Computed values

Intact adsorbed imidazole on OH-terminated amorphous HfO2 (6.7 OH nm⁻²) (coverage 0.84 per nm²) was studied in r2SCAN on r2SCAN+rVV10 geometries (remark: one small patch, and a learned potential made the glass), where its shift of the vacuum level by the adsorbate (relative to the adsorbate-free surface) equals -0.32 eV.

The adsorbed product of the step O-H* + SiH2(NHtBu)2 → O-SiH2(NHtBu)* + tBuNH2 on (101) surface of α-cristobalite SiO2 with a single-silanol density of 4.9 nm⁻² (coverage 0.61 per nm²) was studied in r2SCAN on r2SCAN+rVV10 geometries (remark: the product may have lower forms), where its shift of the vacuum level by the adsorbate (relative to the adsorbate-free surface) equals -0.42 eV.

Within r2SCAN on r2SCAN+rVV10 geometries, intact adsorbed SiMe3Cl on pristine α-Al2O3(0001) (coverage 0.73 per nm²) (remark: at best metastable, as a reacted form is lower) is found to have a shift of the vacuum level by the adsorbate (relative to the adsorbate-free surface) of -0.72 eV.

Within r2SCAN on r2SCAN+rVV10 geometries, intact adsorbed InMe3 on bare (100)-oriented silicon surface with asymmetric dimers in a primitive (2×2) pattern (coverage 0.85 per nm²) (remark: at best metastable, as a reacted form is lower) is found to have a shift of the vacuum level by the adsorbate (relative to the adsorbate-free surface) of 0.35 eV.

The adsorbed product of the step O-H* + O-SiHCl2* → (O)2SiHCl* + HCl (earlier: SiHCl3 binds at O-H and loses Cl as HCl) on OH-terminated amorphous InGaZnO4 (6.9 OH nm⁻²) (coverage 0.86 per nm²) was studied in r2SCAN on r2SCAN+rVV10 geometries (remark: one small patch, and a learned potential made the glass; the surface is metastable, as it has a lower form; the product may have lower forms), where its shift of the vacuum level by the adsorbate (relative to the adsorbate-free surface) equals 0.12 eV.

Intact adsorbed SiMe3Cl on bare β-Si3N4(0001) (coverage 0.67 per nm²) was studied in r2SCAN on r2SCAN+rVV10 geometries (remark: the surface is metastable, as it has a lower form; at best metastable, as a reacted form is lower), where its shift of the vacuum level by the adsorbate (relative to the adsorbate-free surface) equals -1.08 eV.